An In atom (bonded to 6 O; 3.82 Å from the defect) at an O vacancy holding one H (charge -1; as H on metal; the missing O was bonded to 2 In and 1 Ga; nearest metals In at 1.8 Å, Ga at 2.1 Å, In at 2.4 Å, In at 3.5 Å and Ga at 3.5 Å) in InGaZnO4 quenched into the amorphous state at 270 K ps⁻¹ was studied in DFT-r2SCAN (remark: such values missed their lab check, which had only other elements; a learned potential made the glass; it may ionize in a larger cell; metals trap two of the electrons, and in HSE06 such forms are almost never as stable as charge +1), where its ¹¹⁵In C_Q equals 227 MHz and its η (EFG) equals 0.36.